Computed values

Compound	Symmetry	System	observed	Method	Result
cristobalite-type boron arsenate	-	temperature: 300	-	Boltzmann equation in the hybrid HSE06	mean lattice thermal conductivity at 300 K by the Boltzmann equation in HSE06 42.20 W/(m K); lattice thermal conductivity in its worst direction at 300 K by the Boltzmann equation in HSE06 35.32 W/(m K); ratio of the best direction's lattice thermal conductivity to the worst's at 300 K by the Boltzmann equation in HSE06 1.29; mean width of the phonons, as a share of their frequency, at 300 K by the Boltzmann equation in HSE06 0.75 %; share of the lattice thermal conductivity that is tunnelling between modes at 300 K by the Boltzmann equation in HSE06 0.25 %
CaCu4N2 (calcium copper nitride)	P42/mnm	-	-	r²SCAN	energy of formation 0.11 eV/atom
aluminium antimonide	Pa-3	carriers: holes, per-atom: 0.05	-	r²SCAN	superconducting temperature with 0.05 holes per atom in r2SCAN 0.0 K; superconducting temperature by anisotropic theory with 0.05 holes per atom in r2SCAN 0.0 K; electron-phonon coupling λ with 0.05 holes per atom in r2SCAN 0.21; logarithmic mean energy of the phonons that couple with 0.05 holes per atom in r2SCAN 14.6 meV
molybdic oxide	R3	temperature: 900, carriers: electrons, doping: 19	-	r²SCAN	share of polar phonons in the pure crystal's scattering of electrons at 900 K 86 %; rate at which polar phonons scatter electrons in the pure crystal at 900 K 443.2 per ps; conductivity with 10¹⁹ electrons per cm³ at 900 K by AMSET 2 S/cm; electrons' deformation potential 1.1 eV; electronic permittivity, as AMSET was given it 5.2; static permittivity, as AMSET was given it 14.9
TiV4C5	R-3m	spin-orbit: if heavy	-	r²SCAN	logarithmic mean energy of the phonons that couple in r2SCAN, with any correction for spin-orbit coupling 29.4 meV; London penetration depth without defects in r2SCAN, with any correction for spin-orbit coupling 68 nm; coherence length without defects in r2SCAN, with any correction for spin-orbit coupling 29 nm; spread of the superconducting gap over the Fermi surface in r2SCAN, with any correction for spin-orbit coupling 66 %; product of λ and the phonons' mean square energy in r2SCAN, with any correction for spin-orbit coupling 1180 meV²
tetragonal bismuthyl iodide	-	wavelength: 430, thickness: 400, diameter: 20, bias: 0.8, gap: HSE06, bands: semilocal	-	HSE06, with r2SCAN's spin-orbit correction	theoretical band gap in the photodiode 1.89 eV
Ba2AgScO4	P4/mmm	-	-	an optimally tuned hybrid with spin-orbit coupling	theoretical band gap 3.68 eV
VCuCs2Te3S	P-1	-	-	r²SCAN	theoretical band gap 0.87 eV
intermetallic Na7Ca2Pd	P4/mmm	-	-	r²SCAN	width of the clear window above the lowest plasmon 0.05 eV; width of the hyperbolic range of photon energy 0.00 eV; chroma C* 7; lightness L* 94; redness a* -1; yellowness b* 7
lithium monosilicide	I41/a	-	density 1.852 g/cm³	r²SCAN	density 1.87 g/cm³; cohesive energy 3.33 eV/atom; states at Fermi level 0.007 per eV per atom
intermetallic Hf3MoAl2	P-3m1	-	-	r²SCAN	density 10.27 g/cm³; energy above competing phases 8 meV/atom; cohesive energy 5.69 eV/atom; states at Fermi level 0.22 per eV per atom
pyrite-type PtP2	Pa-3	(100) surface	-	r²SCAN	surface energy 1.60 J/m2